Computed values

We ran DFT-r2SCAN on Sr2Cu6P5 (space group I4/mmm, No. 139) and found that its density ρ is 5.76 g/cc, its energy above the convex hull of competing phases is 12 meV atom⁻¹, its atomization energy per atom is 3.91 eV atom⁻¹ and its electronic DOS g(EF) is 0.19 per eV per atom.

When V6O11 (space group P-1, No. 2) is calculated with r²SCAN+U, the density ρ is 4.65 g/cc and the energy above the convex hull of competing phases is 0 meV atom⁻¹.

When Bi2MnTe4 (space group R-3m) is calculated with r²SCAN+rVV10, the density ρ is 7.30 g/cc, the energy above the convex hull of competing phases is 12 meV atom⁻¹ and the atomization energy per atom is 2.99 eV atom⁻¹.

We ran DFT-r2SCAN on KTi4N5 (space group R-3m, No. 166) and found that its density ρ is 4.62 g/cc, its atomization energy per atom is 5.97 eV atom⁻¹ and its electronic DOS g(EF) is 0.22 per eV per atom.

When ScCu2Si2 (space group I4/mmm, No. 139) is calculated with DFT-r2SCAN, the density ρ is 5.24 g/cc, the energy above the convex hull of competing phases is -35 meV atom⁻¹, the atomization energy per atom is 4.76 eV atom⁻¹ and the electronic DOS g(EF) is 0.20 per eV per atom.

We ran DFT-r2SCAN on Fe5Ga3 (space group Cmmm, No. 65) and found that its density ρ is 7.98 g/cc, its energy above the convex hull of competing phases is 27 meV atom⁻¹, its atomization energy per atom is 4.07 eV atom⁻¹ and its electronic DOS g(EF) is 0.36 per eV per atom.

We ran DFT-r2SCAN on RbIn4 (space group I4/mmm, No. 139) and found that its density ρ is 5.84 g/cc, its energy above the convex hull of competing phases is -30 meV atom⁻¹, its atomization energy per atom is 2.31 eV atom⁻¹ and its electronic DOS g(EF) is 0.28 per eV per atom.

We ran DFT-r2SCAN on CAsON2S2F5 (space group P21/c, No. 14) and found that its density ρ is 2.70 g/cc, its energy above the convex hull of competing phases is 174 meV atom⁻¹ and its atomization energy per atom is 3.94 eV atom⁻¹.